r2SCAN+rVV10 gives the band of the antisymmetric Co-O stretch of O bonded to three Co and Mo (one mode per cell) at the reacting site after the step MoOCl4 → MoOCl3* + Cl* on clean Co(0001) (0.8 nm² cell) (remark: the product may have lower forms) a mean length of the stretching bonds of 1.958 Å and a Cartesian force constant between the bond's two atoms (along the bond) of 6.0 eV/Å².

r2SCAN+rVV10 gives Re adatom on free-standing 1H-MoTe$_{2}$ monolayer with a Mo monovacancy (where it lands) a Bader charge of Re of -0.01 e, a Hirshfeld moment of Re of 0.05 μB, a net spin moment of 1 μB, a shortest Re-Mo distance of 2.27 Å and a shortest Re-Te distance of 2.63 Å.

r2SCAN+rVV10 predicts that the clean Ru(10$\bar{1}$0) surface after uptake of 8.7 H atoms/nm² (0.92 nm² cell) (remark: its electronic state is in doubt; r2SCAN+rVV10's magnetism here may be an artefact) has a number of broken back bonds in the cell of 0.

PBE0-D3(BJ)/SMD//B3LYP-D4 predicts that aqueous Si-O scission with HF as the etching species (SiF$_{3}$-OSiH$_{3}$ cluster for SiO$_{2}$) (6 further explicit waters, etchant at 1 mol/L, associative path) (remark: this method missed its lab check) has a Gibbs energy of the reactant complex relative to the separated reactants (25 °C) of 32.5 kJ/mol, a Gibbs energy of the first intermediate relative to the separated reactants (adduct, 25 °C) of -6.6 kJ/mol, a Gibbs energy of the second transition state relative to the separated reactants (Si-O forms, 25 °C) of 24.5 kJ/mol, a Gibbs energy of the second intermediate relative to the separated reactants (adduct, 25 °C) of 8.1 kJ/mol, a Gibbs energy of the third intermediate relative to the separated reactants (adduct, 25 °C) of 2.4 kJ/mol and a Gibbs energy of the fourth transition state relative to the separated reactants (Si-O breaks and H transfer, 25 °C) of 22.4 kJ/mol.